Calculated properties

- Cu2CdGeS3Se in Cm, Bi substituting for Cd, 1 in 4: PET-OMat-S (machine-learned potential) substitution energy 1.58 eV